Calculated properties

With r2SCAN+SOC, we obtain for Sr<sub>2</sub>LiAgIn<sub>4</sub>Si<sub>2</sub> (Amm2, No. 38) a ΔE<sub>f</sub> of -0.37 eV/atom.